formula & system & functional & remark & bond length F-H [Å] & bond length F-Hf (to the surface) [Å] & hydrogen-bond length from H to its acceptor (donated to F) [Å] & height above the adsorbate-free surface's top heavy atom [Å] \\
\hline
amorphous HfO2 surface with F at an areal density of 6.7 atoms/nm² & F atom (bonded to H, and to Hf of the surface; donating an H bond to F) of intact adsorbed HF, adsorbed at an areal density of 0.84/nm² & r2SCAN+rVV10 & one small patch, and a learned potential made the glass; the surface is metastable, as it has a lower form; at best metastable, as a reacted form is lower; a bond of the surface opens & 1.03 & 2.18 & 1.29 & -0.8 \\